r2SCAN on r2SCAN+rVV10 geometries predicts that intact adsorbed AlHMe2 on Ru(0001)-(2×2) with 0.25 ML of O in hcp sites (surface concentration Γ = 0.99 nm⁻²) (remark: partly dissociated, with a bond stretched by over 18%; at best metastable, as a reacted form is lower) has an electron work function (EWF) with adsorbate of 5.17 eV.
r2SCAN on r2SCAN+rVV10 geometries predicts that intact adsorbed Si2H6 on pristine Mo(110) (surface concentration Γ = 0.89 nm⁻²) (remark: partly dissociated, with a bond stretched by over 18%; at best metastable, as a reacted form is lower) has an electron work function (EWF) with adsorbate of 4.42 eV.
r2SCAN on r2SCAN+rVV10 geometries gives reacted AlMe2Cl (split into CH3AlCl (on Ir and O) and CH3 (on O)) on Ir(111), with a quarter layer of O in fcc hollows (2×2) (coverage 0.98 per nm²) (remark: other products may be lower) an electron work function (EWF) with adsorbate of 5.35 eV.